DFT results

(101) surface of α-cristobalite SiO2 with a single-silanol density of 4.9 nm⁻², N atom (in C9H17N2O3Zr; bonded to 2 C and Zr; accepting an H bond from O; one of 2 alike) of the adsorbed product of the step O-Zr(C5H5)(NMe2)2* + O3 → O-Zr(C5H5)(NMe2)(NMeCH2-OOOH)* (earlier: ZrCp(NMe2)3 binds at O-H and loses NMe2 as HNMe2), θ = 0.61 nm⁻² by r2SCAN on r2SCAN+rVV10 geometries (remark: the product may have lower forms) -> core-hole-induced increase in the adsorbate's Bader electron count (overestimates CT) 0.14